Crystal & Space group & System & Method & Remark & Surface energy [J/m²] \\
\hline
CuHfGe2 & P4/nmm, No. 129 & (100) surface plane, 3.8-Å-thick slab & r2SCAN+SOC & doubtful: it includes the strain energy of another functional's geometry & 1.43 \\
MnSmSi & P4/nmm, No. 129 & (100) surface plane, 7.8-Å-thick slab & DFT (PBEsol) & - & 1.44 \\
Rb2LiAlF6 & P-3m1 & (11-20) surface, 11.7 Å film & r2SCAN meta-GGA & - & 0.35 \\
Bi2AuRb2Cs3 & R-3m, No. 166 & (10-10) surface plane, 9.1-Å-thick slab & optB88-vdW & doubtful: it includes the strain energy of another functional's geometry & 0.38 \\